Simulation summary

Crystal; Case; Functional; Remark; Segregation energy E_seg (zero: solute substituting in bulk NiSi, negative: bound) [eV]
substitutional Ru on Si sites at the (110) twin boundary of MnP-type NiSi; on a Si site at a distance of 1.9 Å from the grain boundary plane, 1 solute atom per 0.68 nm² of boundary; DFT-r2SCAN; not checked against measurements; -0.53